DFT-HSE06 predicts that a nearest-neighbor Mg_Ga–V_P pair in zinc-blende gallium phosphide (charge -1, spin 1/2, about Cs symmetry, nucleus: P with 4 Ga at 2.36 to 2.41 Å, 2.41 Å from the atom with the most spin) has a net spin on the atom (in its Voronoi cell) of 0.029 electrons, a net s spin on the atom (in its PAW sphere) of 0.003 electrons, a net p spin on the atom (in its PAW sphere) of 0.010 electrons and a net d spin on the atom (in its PAW sphere) of 0.002 electrons.
DFT-r2SCAN gives Ga:Hf₀.₇₅Zr₀.₂₅O₂ in the non-polar Pbcn phase, with Ga on 12.5% of cation sites and compensating V_O on 3.12% of O sites (fully relaxed, single Hf₂₁Zr₇Ga₄O₆₂ SQS) (remark: not checked against measurements) a shortest edge of the pseudocubic cell of 4.917 Å, a middle edge of the pseudocubic cell of 5.197 Å and a longest edge of the pseudocubic cell of 5.669 Å.
DFT-HSE06 predicts that N on O's site in rutile SnO2 (space group P42/mnm) (remark: this charge state isn't settled) has a distance from the N atom to its nearest neighbour, O (charge +5) of 1.21 Å and a displacement of the N atom from the lattice site (charge +5) of 1.19 Å.
DD-r²SCAN predicts that a nearest-neighbor N_O–V_O pair in m-hafnia (3-fold Hf-coordinated O site (mean distance 2.08 Å) and 3-fold Hf-coordinated O site (mean distance 2.08 Å), total magnetic moment 0 μB for q = +3 and 1 μB for q = +2, metastable configuration for q = +3) (remark: one charge is never the lowest (negative U)) has a mass-weighted displacement ΔQ between the charge states (+3/+2) of 5.42 amu^½ Å and a largest displacement of an atom between the charge states (+3/+2) of 0.68 Å.
HSE06-D3(BJ) on r²SCAN+rVV10 geometries gives one F atom on suspended monolayer h-BN with a tetravacancy from removing one N and its three nearest neighbours, its 6 edge atoms each passivated by one H (as landed) a theoretical gap between the filled and empty levels at Γ (in a periodic sheet of 74 atoms) of 0.92 eV.
RPBE gives a single Mg adatom on Ir(111) (remark: the same calculation in r2SCAN+rVV10 missed its lab check on metal adatoms) an adsorption energy from the free atom (negative if bound) of -2.189 eV.
PW6B95-D3(BJ)//ωB97X-D3(BJ) gives the gas-phase reaction Rh(cod)Cp + PH₃ → Rh(PH₂)(cod) + CpH (cod: 1,5-cyclooctadiene) (remark: the same calculation in ωB97M-V missed its lab check on activation energies; the saddle lies below the separated products) an activation enthalpy at 298 K (from separated reactants, singlet path) of 111.8 kJ/mol.
r²SCAN with a full core hole predicts that an O atom (neighbours Ga at 1.83 Å (which has 4 O), Zn at 2.06 Å (4 O), In at 2.14 Å (5 O), Zn at 2.16 Å (5 O); 2.58 Å from the defect) at an O vacancy (charge +2; the missing O was bonded to 2 In and 1 Ga; nearest metals In at 2.2 Å, Ga at 2.3 Å, In at 2.6 Å, In at 3.0 Å and Ga at 3.4 Å) in amorphous InGaZnO_x (In/Ga/Zn molar ratio 3/2/1) (1 eV line broadening, absolute energy scale set by the measured peak of ZnO) (remark: not checked against measurements; a learned potential made the glass) has a peak cross-section of the O K-edge absorption (the only peak) of 1.08 Mb.
HSE06-D3(BJ)//r²SCAN+rVV10 with a ωB97M-V cluster correction predicts that the etch step (*O)SiF3 + *Si-F → *O-*Si + SiF4(g), where the two that stay were already bonded before the step (SiF4 leaving, with a neighbour's F; once the site has reacted with 1 HF) on a-SiO₂ with a surface fluorine concentration of 4.1 at./nm² (reaction site: Si, initial bonds to F: 1.56, 1.57 and 1.57 Å, to O: 1.61 Å, bond broken: 1.61 Å, cell area: 1.45 nm²) (remark: r2SCAN+rVV10 missed its lab check on barriers; one patch of a glass that a learned potential made; one site of one small amorphous model; the products lie above the transition state; the saddle covers only part of the step; the saddle may be that of another motion; the surface is metastable, as it has a lower form) has an activation barrier of 2.87 eV and an overall barrier (largest rise from any state to a later one, desorption included) of 3.34 eV.
r²SCAN on HSE06 geometries gives a nearest-neighbor Mn_Ga–Fᵢ pair in wurtzite gallium nitride (space group P6₃mc, hexagonal) (charge 0, spin 3/2, about Cs symmetry, nucleus: F with 1 Mn at 1.82 Å and 2 Ga at 2.04 Å, part of the defect, 1.82 Å from the atom with the most spin) (remark: in a test radical the isotropic part was over 25% off the all-electron value) an isotropic ¹⁹F hyperfine coupling a of 16.6 MHz and an axial ¹⁹F hyperfine coupling b (A∥ = a + 2b) of -7.80 MHz.
PBEsol ΔSCF on r²SCAN+rVV10 geometries gives a surface N atom (bonded to H and Si, and to B of the adsorbate; donating an H bond to N; level with the adsorbate-free surface's top heavy atom) beside the adsorbed product of the step N-BCl2* + N2H4 → N-BCl(NHNH2)* + HCl (earlier: BCl3 binds at N-H and loses Cl as HCl) on β-Si₃N₄(0001) termination carrying 6.0 NH₂ + 6.0 NH per nm² (at a coverage of 0.67/nm²) (remark: its lab check passed, but had no case like this; the product may have lower forms) a core-level N 1s binding energy (from the vacuum level of the adsorbate-free surface, calibrated to one measured line) of 401.62 eV and a core-level N 1s binding-energy shift (relative to the substrate's own line) of 1.07 eV.
harmonic transition-state theory on RPBE//rev-vdW-DF2 predicts that Al(C₂H₅)₃* → Al(C₂H₅)₂* + C₂H₅* on Al-terminated RuAl(100) with 1.9 PF₃ nm⁻² preadsorbed (surface cell area 1.07 nm²) (remark: no saddle, and the path may rise further; may be too fast, as any rise to the separated fragments isn't counted) has a log10 of the reaction probability per collision from the gas (300 °C, if the layer doesn't block it) of -10.2.